According to HSE, Cr_Al in alpha-Al2O3 in #167 (charge 0, spin 3/2, about C3 symmetry, nucleus: Al with 6 O at 1.85 to 1.97 Å, 2.8 Å from the atom with the most spin, mean of 3 alike) (remark: the isotropic part lacks core polarization) has an aluminum-27 A-tensor principal value closest to zero of 2.45 MHz, an intermediate-magnitude principal value of the ²⁷Al hyperfine tensor of 2.49 MHz and a principal ²⁷Al hyperfine coupling of largest magnitude of 5.20 MHz.